Compound; Symmetry; Theory; Result
Ti3Co2Ni; P4/mmm; r²SCAN; (ρλ)_max (worst transport axis) 39.2 ×10⁻¹⁶ Ω m²
Bi17W3O34; P1; r²SCAN+U; "hole effective mass at 11° from [1−10] 19 mₑ; hole effective mass at 12° from [110] 40 mₑ"
CaBi4Cu3O12; Im-3; r²SCAN+U; highest nuclear quadrupole resonance frequency of oxygen 1.66 MHz
KIn2TiBr6; P-1; r²SCAN+U+rVV10; "occupied Ti 3d band center relative to the valence band maximum -2.41 eV; Br 4p orbital occupancy per atom 5.4; occupied Br 4p band center relative to the valence band maximum -2.74 eV"